r²SCAN run on ZnAl₂O₄ spinel (space group Fd-3m), neutral Zn vacancy, relative to the pure elements, supercell of 28 atoms finished: E_f = 6.87 eV
SevenNet-l3i5 (machine-learned potential) run on ordered Mo₃Ga₀.₅Al₀.₅ (space group Pm-3), neutral Ga vacancy, relative to the pure elements, supercell of 32 atoms finished: E_f = 3.22 eV
PBE run on TaMoSe₄ (space group P-6m2), neutral Mo vacancy, relative to the pure elements, supercell of 24 atoms (remark: doubtful: it includes the strain energy of another functional's geometry) finished: E_f = 4.99 eV
WC run on KSrNbPO₆ (space group F-43m), neutral H interstitial, relative to the pure elements, supercell of 40 atoms (remark: doubtful: it includes the strain energy of another functional's geometry) finished: E_f = 1.64 eV
MACE-MPA-0 (machine-learned potential) run on InTe (space group Fm-3m), neutral Te vacancy, 32-atom cell, In-rich finished: E_f = 0.52 eV
LDA run on Hf3Zr3N4O6 (space group Cm), neutral Zr vacancy (site 3 of 3), 32-atom cell, from the pure elements (remark: doubtful: it includes the strain energy of another functional's geometry) finished: E_f = 13.92 eV
PET-OMat-S (machine-learned potential) run on Mn2PAsS6, neutral S vacancy (next to 1 P) in a sheet, 30-atom cell, from the pure elements finished: E_f = 0.96 eV
PBE run on WRuN₂ (space group P3m1), neutral N self-interstitial, relative to the pure elements, supercell of 32 atoms finished: E_f = 4.83 eV
rev-vdW-DF2 run on GeSb2STe3 (space group R3m), neutral Ge-on-Te antisite (next to 6 Sb), 28-atom cell, from the pure elements finished: E_f = 1.19 eV
MACE-MPA-0 (machine-learned potential) run on MgCuAl2 (space group Cmcm), neutral Al interstitial, 32-atom cell, from the pure elements finished: E_f = 1.76 eV
PBE run on AlB2-type HfB₂, neutral Hf vacancy, Hf-rich environment, 24 atoms per supercell (remark: doubtful: it includes the strain energy of another functional's geometry) finished: E_f = 5.29 eV
PBE run on ordered Sc₀.₅Al₀.₅N (space group R-3m), neutral N vacancy (next to 6 Sc), relative to the pure elements, supercell of 32 atoms finished: E_f = 3.94 eV
LDA run on SnSi4C5 (space group I-4), neutral Sn-on-C antisite (next to 4 Si), 40-atom cell, from the pure elements (remark: doubtful: it includes the strain energy of another functional's geometry) finished: E_f = 5.61 eV
PET-OMat-S (machine-learned potential) run on Hf₂Zr₂CN₃ (space group R-3m), neutral C vacancy, relative to the pure elements, supercell of 32 atoms finished: E_f = 2.03 eV
vdW-DF-cx run on NiO (space group P4₂/mmc), neutral O vacancy, O-rich environment, 32 atoms per supercell finished: E_f = 3.60 eV
PBEsol run on ordered Ge₀.₂₅Si₀.₇₅ (space group Pm), neutral Si vacancy (site 9 of 9), Ge-rich environment, 24 atoms per supercell finished: E_f = 2.89 eV
rVV10 run on Ga8Se5S3 (space group P3m1), neutral Ga interstitial, 48-atom cell, from the pure elements (remark: doubtful: it includes the strain energy of another functional's geometry) finished: E_f = 1.65 eV
RPBE run on Sn₅SiGe₆ (space group P3m1), neutral Ge vacancy (site 4 of 6), relative to the pure elements, supercell of 36 atoms (remark: doubtful: it includes the strain energy of another functional's geometry) finished: E_f = 0.16 eV
PBEsol run on rock-salt InN (space group Fm-3m), neutral H interstitial, 32-atom cell, In-rich finished: E_f = 0.98 eV
rev-vdW-DF2 run on ordered Ta₀.₅Nb₀.₅S₂ (space group P-6m2), neutral C interstitial, relative to the pure elements, supercell of 24 atoms (remark: doubtful: it includes the strain energy of another functional's geometry) finished: E_f = 3.08 eV
PBEsol run on GeAsSe, neutral Ge vacancy (site 1 of 2) in a sheet, 24-atom cell, from the pure elements finished: E_f = 2.17 eV
MACE-MPA-0 (machine-learned potential) run on ordered PbSe₀.₅Te₀.₅ (space group R-3m), neutral O interstitial, relative to the pure elements, supercell of 28 atoms finished: E_f = -0.74 eV
PBEsol run on MoAl5 (space group P-1), neutral Al vacancy (next to 9 Al and 3 Mo), 36-atom cell, Mo-rich (remark: doubtful: it includes the strain energy of another functional's geometry) finished: E_f = 1.14 eV
RPBE run on ordered AlAs₀.₅Sb₀.₅ (space group R3m), neutral Al vacancy (next to 3 As and 1 Sb), 52-atom supercell under +1.5% (0001) biaxial strain ({111} of the parent cubic lattice), pure-element chemical potentials (remark: doubtful: it includes the strain energy of another functional's geometry) finished: E_f = 2.49 eV
revPBE+D3(BJ) run on Sn2GeSe6 (space group C2/m), neutral F interstitial, 27-atom cell, from the pure elements (remark: doubtful: it includes the strain energy of another functional's geometry) finished: E_f = -1.65 eV
PBEsol run on Zr₂PtNiSn₂ (space group R3m), neutral Sn vacancy (10-fold site), relative to the pure elements, supercell of 24 atoms finished: E_f = 4.87 eV
MACE-MPA-0 (machine-learned potential) run on MgB₂Si₂ (space group P2₁/c), neutral Si antisite on the Mg site, relative to the pure elements, supercell of 30 atoms finished: E_f = 1.26 eV
r²SCAN run on GaAlP2 (space group Cm), neutral P vacancy (site 3 of 6), 36-atom cell, from the pure elements finished: E_f = 4.47 eV
PET-OMat-S (machine-learned potential) run on Au2P3 (space group C2/m), neutral P vacancy (3-fold site), 30-atom cell, Au-rich finished: E_f = 1.65 eV
r²SCAN run on Ni₆TlAlN₂ (space group P4/mmm), neutral Ni vacancy (14-fold site), relative to the pure elements, supercell of 40 atoms (remark: doubtful: it includes the strain energy of another functional's geometry) finished: E_f = 0.62 eV
PBEsol run on CoTe2 (space group Pnnm), neutral Te vacancy, 24-atom cell, Te-rich finished: E_f = 1.58 eV
PBE+D3 run on BiSb3Se2Te4 (space group Cm), neutral Sb vacancy (site 3 of 3), 30-atom cell, from the pure elements (remark: doubtful: it includes the strain energy of another functional's geometry) finished: E_f = 1.95 eV